| Compound | Symmetry | Theory | Formation energy [eV/atom] |
|---|---|---|---|
| tetragonal AlSc12Sn3 | P4/mmm | DFT-r2SCAN | -0.40 |
| tetragonal AuFPbSe | P4/nmm | PET-MAD-S 1.6 (machine-learned potential) | -1.04 |